Calculated properties

According to HSE06, LaNiZnGe (space group R3m) has a heat of formation of -0.52 eV per atom.

At the HSE06 level, Sn4Zn2S3Se3 (space group P3m1) shows a heat of formation of -0.45 eV per atom.

At the PET-OMAD-S (machine-learned potential) level, Al2InP2Sb (space group Imm2, #44) shows a heat of formation of -0.30 eV per atom.

According to optB86b-vdW, RhPtLa2P2 (space group P-6m2, #187) has a heat of formation of -1.35 eV per atom.

According to r2SCAN, PbLi2I4 (space group C2/m, #12) has a heat of formation of -1.24 eV per atom.

According to PBEsol, ordered Mg0.5Hg0.5Te (space group Pmn21, #31) has a heat of formation of -0.47 eV per atom.

At the r2SCAN level, ScAsS2 (space group C2/c, #15) shows a heat of formation of -1.14 eV per atom.

At the optB86b-vdW level, W3IrO8 (space group Immm, #71) (remark: doubtful: it includes the strain energy of another functional's geometry) shows a heat of formation of -1.77 eV per atom.

According to RPA@r²SCAN, TaWS2Se2 (space group P3m1) has a heat of formation of -0.92 eV per atom.

At the MACE-MPA-0 (machine-learned potential) level, InPdCoSc (space group F-43m, #216) shows a heat of formation of -0.49 eV per atom.

At the PBEsol level, InLuC3N6 (space group R3c, #161) shows a heat of formation of -0.39 eV per atom.

At the SCAN level, NiAuSn4 (space group P4/mmm) shows a heat of formation of -0.14 eV per atom.

According to MS2, AgCo2Al3 (space group P4/mmm) (remark: doubtful: it includes the strain energy of another functional's geometry) has a heat of formation of -0.45 eV per atom.

According to r²SCAN+D3(BJ), ordered Zn0.75Cd0.25S0.25Se0.25Te0.5 (space group Cm, #8) (remark: doubtful: it includes the strain energy of another functional's geometry) has a heat of formation of -0.66 eV per atom.

According to LDA, MgMoO4 (space group P21/c) has a heat of formation of -2.44 eV per atom. Measurements on MgMoO4 (monoclinic, C2/m) find a formation enthalpy of -1400.4 kJ/mol (298 K).

At the MACE-MPA-0 (machine-learned potential) level, ZnCuYLa (space group P4mm, #99) shows a heat of formation of -0.26 eV per atom.